Formula; Space group; System; Theory; Remark; Result
tetragonal Hf3Zr2CN4; I4mm; Si_{C}, substitution level 1/5; hybrid DFT (HSE06); -; N(E) within ~0.4 eV of EF 0.233 states/eV per atom
TiVO4; -; (110) slab, approximately 14 Å in thickness, {112}-oriented with respect to the parent tetragonal axes; hybrid DFT (HSE06); doubtful; conduction band minimum below the vacuum level 4.83 eV
SrCoGe2O6; C2/c; (001) surface, 10.5 Å film; HSE12; -; ionization energy 6.72 eV
Pd3Pb2Se2; R-3m; Sn substituting for Pb (6-fold site), 1 in 8; hybrid DFT (HSE06); -; N(E) within ~0.4 eV of EF 0.274 states/eV per atom
monoclinic In5N2PAs2; Cm; -; DFT (r2SCAN); -; "cell length a 6.779 Å; lattice parameter b 20.17 Å; unit-cell parameter c 3.948 Å"
TaW4Mo; P21/m; -; hybrid DFT (HSE06); -; computed band gap Eg 0.00 eV
monoclinic Sn2ZrF8; C2/m; -; r2SCAN+rVV10; -; hole effective mass mh* harmonically averaged over directions 1.073 m_e
triclinic C3NH5Br; P-1; -; r2SCAN+rVV10; doubtful; average electron effective mass 2.22 m_e
MgAg8Sn2; P-1; neutral C interstitial, 33-atom cell; DFT (r2SCAN); -; N(E) within ~0.4 eV of EF 0.276 states/eV per atom
rhombohedral Hf3ZrCN2 (11-20); R3m; 8.0 Å thick; DFT (LDA); -; workfunction 3.13 eV
orthorhombic In3Al2P4As (100); Imm2; 8.1 Å thick; hybrid DFT (HSE06); -; conduction band minimum below the vacuum level 3.87 eV
tetragonal YFeCrSi2 (100); I-4m2; 5.8 Å thick; DFT-PBEsol; -; "average nearest-neighbor distance 2.418 Å; film thickness t from the outermost nuclear positions 3.990 Å; shortest interatomic distance d_min 2.235 Å"